* MoY3O6 [R-3], vanadium dopant on a molybdenum site (site 2 of 2), 1 of 4 replaced: DFT-PBEsol total spin magnetic moment of the cell 11 μ_B, largest atomic spin magnetic moment 1.832 μ_B
* SrNiH6 [R-3m]: DFT-HSE06 volume per atom 9.4 Å³/atom
* η-UO3: N12-SX theoretical max. energy gap near EF 4.231 eV, theoretical energy gap between occupied and unoccupied states 4.231 eV; vs measured: UO3 (phase not stated): band gap = 2.3 eV
* MoTa3Si2 [Fmm2]: rev-vdW-DF2 (remark: doubtful: it includes the strain energy of another functional's geometry) ΔHf -0.46 eV/atom
* Mo3Ti2Si4 [P2_1/c], aluminum dopant on a silicon site (next to 4 Mo, 1 Si and 4 Ti), 1 of 16 replaced: DFT-r2SCAN substitution energy 0.62 eV
* Ge2Si5C [I-4]: DFT-PBEsol GH 72.33 GPa, VRH Young's modulus 177.0 GPa, stiffness matrix element C11 176.8 GPa, stiffness matrix element C12 69.94 GPa, stiffness matrix element C13 72.91 GPa, stiffness matrix element C33 176.0 GPa
* CoRhHfSc [F-43m]: MACE-MPA-0 (machine-learned potential) (remark: without LO-TO splitting) maximum zone-center phonon frequency (no LO-TO splitting) 221 1/cm
* Zn8Pt2Mn(010) surface [Immm], film thickness 10.5 Å: SOGGA (remark: not the ground state) density of states within about 0.2 eV of the Fermi energy 0.400 states/eV per atom, largest atomic spin magnetic moment 3.655 μ_B
* ZnCd2PbSe4(010) surface [Cm], film thickness 4.2 Å: HSEsol (remark: doubtful: it includes the strain energy of another functional's geometry) γ_surf 0.20 J/m2
* MnS2 [P6_3mc], freestanding sheet, N = 2 layers: DFT-HSE06 net magnetization 1.00 μB per atom
* Ca2Ba2As2O [I4/mmm], germanium dopant on an arsenic site, 1 of 10 replaced: DFT-r2SCAN lattice constant a 4.732 Å, unit-cell parameter c 16.93 Å, ⟨d⟩ from the doped site to its 9 NNs 3.342 Å, volume change per atom 0.447 %
* KICl2 [R-3m], Se substituting for I, 1 in 7: r2SCAN+D3(BJ)-ATM total spin magnetic moment of the cell 1 μ_B, largest atomic spin magnetic moment 0.529 μ_B
* BaSrPtZn [R3m], Mg substituting for Sr, 1 in 7: r2SCAN+SOC (remark: doubtful: it includes the strain energy of another functional's geometry) substitution energy 0.78 eV
* Pd6Ge2Sb(10-10) surface [P-62m], film thickness 6.2 Å: optB88-vdW (remark: doubtful: it includes the strain energy of another functional's geometry) γ_surf 1.43 J/m2
* Zn2Ir3Fe [Cmmm]: DFT-r2SCAN polycrystalline longitudinal elastic wave velocity vl 4.937 km/s, polycrystalline transverse sound velocity 2.593 km/s, θD from the mean sound velocity 362.7 K
* BiAuPd2 [Fm-3m], silicon dopant on a bismuth site, 1 of 8 replaced: DFT-PBEsol density of states within about 0.4 eV of the Fermi energy 0.371 states/eV per atom
* Bi2SnIn9 [P4/mmm], neutral missing indium atom (site 4 of 4), supercell of 24 atoms: HISS density of states within about 0.4 eV of the Fermi energy 0.441 states/eV per atom
* NbAlSc2O7 [Cm], neutral missing oxygen atom (site 4 of 5), supercell size: 33 atoms, reference: pure elements: DFT-PBEsol ΔEf 6.02 eV
* Cu2AgSrSb2 [P-3m1]: vdW-DF-cx density of states within about 0.4 eV of the Fermi energy 0.398 states/eV per atom
* Bi2Ru6Ti4SbAs [Cm]: DFT-PBEsol volume per atom 16.6 Å³/atom
* Pb7SnSe3Te5 [P1], Na substituting for Pb (site 2 of 7), 1 in 14: DFT-r2SCAN lattice constant a 4.464 Å, b-axis lattice constant 7.803 Å, unit-cell parameter c 15.64 Å, ⟨d⟩ from the doped site to its 6 NNs 3.177 Å, volume change per atom -1.161 %
* HfZrNb2N4 [C2/m]: TASK density of states within about 0.4 eV of the Fermi energy 0.236 states/eV per atom
* AlBa2LiS4 [P2_1/m]: DFT-PBEsol theoretical direct gap Eg,dir 2.165 eV
* Sn2VTaSe8 [P-1]: rVV10 net magnetization 0.11 μB per atom